First-principles data

reaction Ru(C6H6)(tmm)* + O* → Ru(tmm)* + cyclo[CH(O)CHCHCHCHCH]* on Ru(0001), tmm: trimethylenemethane | optB88-vdW//rev-vdW-DF2 (remark: the same calculation in rev-vdW-DF2 missed its lab check; only an estimate, as no saddle converged) | E_act vs. separately adsorbed reactants: 1.39 eV
Mo(OH)_ads + H_ads -> Mo_ads + H₂O_ads on t-MoSi₂(112) (Si-terminated) | optB88-vdW//rev-vdW-DF2 (remark: the same calculation in rev-vdW-DF2 missed its lab check; the saddle is only one stage's, and another may be higher; DFT didn't follow the whole path) | E_act vs. separately adsorbed reactants: 1.78 eV
reaction of Ir(acac)2* with H* to form Ir(acac)* and Hacac* on the Ir(111) surface, Hacac: acetylacetone (enol), acac: acetylacetonate | RPBE//rev-vdW-DF2 (remark: the saddle is only one stage's, and another may be higher; the barrier may be too low, as DFT didn't follow the whole path; DFT didn't follow the whole path) | E_act vs. separately adsorbed reactants: 0.92 eV
reaction MoCp(CO)2(NO)* + O* → Mo(cyclo[CCHCHCHCH])(CO)2(NO)* + OH* on Mo(111) | optB88-vdW//rev-vdW-DF2 (remark: the same calculation in rev-vdW-DF2 missed its lab check; further bonds break past the saddle) | E_act vs. separately adsorbed reactants: 1.23 eV
the reaction CH3CH2C(O)CHCHC* + O* → CH3CHC(O)CHCHC* + OH* on Rh(211) | optB88-vdW//rev-vdW-DF2 (remark: the same calculation in rev-vdW-DF2 missed its lab check) | E_act vs. separately adsorbed reactants: 1.12 eV
the reaction Co(iPr-amd)* + H* → Co* + HiPr-amd* on Al/Co-terminated CoAl(110), HiPr-amd: N,N'-diisopropylacetamidine, iPr-amd: N,N'-diisopropylacetamidinate | r2SCAN+rVV10//rev-vdW-DF2 (remark: the same calculation in rev-vdW-DF2 missed its lab check; the energy of spin polarization is rev-vdW-DF2's; the program warned about an electronic state; the saddle is only one stage's, and another may be higher; DFT didn't follow the whole path; the slab's lower magnetic state isn't used) | E_act vs. separately adsorbed reactants: 1.85 eV
reaction TaBr₂* + H* → TaBr* + HBr* on Si-terminated TaSi₂(101̄2) | RPBE//rev-vdW-DF2 | E_act vs. separately adsorbed reactants: 1.33 eV
surface reaction CoCl₂* + SiH₃* ⟶ CoCl* + SiH₃Cl* on the Si-terminated CoSi₂(111) slab | rev-vdW-DF2 (remark: this method missed its lab check; only an estimate, as no saddle converged; further bonds break past the saddle; the top lies below the separated reactants or products) | E_act vs. separately adsorbed reactants: 0.52 eV
CHCHO* + O* → CHCO* + OH* on W(110) | optB88-vdW//rev-vdW-DF2 (remark: the same calculation in rev-vdW-DF2 missed its lab check) | E_act vs. separately adsorbed reactants: 2.15 eV
elementary step Al(N(CH₃)₂)3* + TaF₅* → Al(N(CH₃)₂)3F* + TaF₄* over Al₃Ta(110) with Al termination | r2SCAN+rVV10//rev-vdW-DF2 (remark: the same calculation in rev-vdW-DF2 missed its lab check; the barrier may be too low, as DFT didn't follow the whole path) | E_act vs. separately adsorbed reactants: 0.86 eV